Simulation summary

| Crystal | Symmetry | Method | Result | observed |
|---|---|---|---|---|
| BaBr6Pa | C2/m | r2SCAN+rVV10 | volume magnetization μ0M 0.038 T | - |
| CuPd12Y3 | P4/mmm | DFT-r2SCAN | volume magnetization μ0M 0.014 T; degree of spin polarisation at the Fermi energy -3 % | - |
| Mg9Y11Zn4 | Cmmm | DFT-r2SCAN | volume magnetization μ0M 0.018 T; degree of spin polarisation at the Fermi energy -2 % | - |
| Fe10Si2Y | Immm | DFT-r2SCAN | volume magnetization μ0M 1.68 T; degree of spin polarisation at the Fermi energy -32 % | Fe10Si2Y (ThMn12 type, I4/mmm): saturation moment per atom = 1.004 μB (293 K) |
| BaCrGd2O5 | Immm | r2SCAN+U | volume magnetization μ0M 1.11 T; degree of spin polarisation at the Fermi energy 14 % | - |
| Co2FeSi | P4/mmm | DFT-r2SCAN | volume magnetization μ0M 1.53 T; degree of spin polarisation at the Fermi energy -21 % | Co2FeSi (Fm-3m): saturation magnetisation = 1.546 T (bulk) |
| Co2LaNi3 | Pmma | DFT-r2SCAN | volume magnetization μ0M 0.57 T; degree of spin polarisation at the Fermi energy -47 % | - |
| Cr3RhS6 | R-3 | DFT-r2SCAN | volume magnetization μ0M 0.20 T | - |
| La3Sc2Ag3 | Immm | DFT-r2SCAN | volume magnetization μ0M 0.10 T; degree of spin polarisation at the Fermi energy -9 % | - |
| Ca2MnNiO6 | P312 | r2SCAN+U | volume magnetization μ0M 0.28 T | - |
| FeRbS3U | Cmcm | DFT-r2SCAN | volume magnetization μ0M 0.077 T; degree of spin polarisation at the Fermi energy -100 % | - |
| Eu2Pd3Si | R-3m | DFT-r2SCAN | volume magnetization μ0M 1.46 T; degree of spin polarisation at the Fermi energy 44 % | - |